Computed values

gaseous SiFI, name: fluoroiodosilylene by binary-encounter-Bethe (BEB) theory on G0W0 levels//ωB97X-D3(BJ) (remark: not checked against measurements) -> Maxwellian electron-impact ionization rate coefficient at T_e = 2 eV 4.5e-16 m³/s, Maxwellian electron-impact ionization rate coefficient at T_e = 3 eV 3.3e-15 m³/s, Maxwellian electron-impact ionization rate coefficient at T_e = 5 eV 1.8e-14 m³/s, Maxwellian electron-impact ionization rate coefficient at T_e = 10 eV 8.2e-14 m³/s